First-principles data

When La2GaAlO6 in C2/m is calculated with DFT-LDA, the volume is 11.0 Å³/atom.

When ordered Sn0.25Si0.75O2 in Cmmm is calculated with GGA-PBEsol, the volume is 8.9 Å³/atom.